Computed values

[ωB97X-D3(BJ)] gas-phase reaction TiBr3Cl + HCl → TiBr2Cl2 + HBr: new Ti–Cl bond length in the first product = 2.15 Å, BO_Mayer(Ti–Cl) of the new bond in product 1 = 1.22, q_Hirshfeld(Ti) in product 1 = 0.36 e, newly formed H–Br bond distance in product 2 = 1.42 Å, MBO of the newly formed H–Br bond in product 2 = 0.99
[ωB97X-D3(BJ)] transition state of the gas-phase protolysis Ti(N(CH3)2)2Cl2 + HI → Ti(N(CH3)2)2ClI + HCl, on the singlet surface: breaking titanium–chlorine bond distance = 2.45 Å, MBO(Ti–Cl) for the breaking bond = 0.66, breaking hydrogen–iodine bond distance = 1.80 Å, MBO(H–I) for the breaking bond = 0.55, incipient Ti–I bond distance = 3.05 Å, Ti–I Mayer bond order (forming bond) = 0.47